Compound, Case, Functional, Average Bader charge of Y [e], Average Bader charge of Hf [e], Average Bader charge of Ce [e], Average Bader charge of O [e]
"antipolar orthorhombic (Pbca) HfO2 with Y on 6.25% of the cation sites, Ce on 3.12% of the cation sites and compensating vacancies on 1.56% of the O sites", "stress-free, one quasi-random Hf29Y2CeO63 cell", r²SCAN+rVV10, 2.25, 2.73, 2.37, -1.36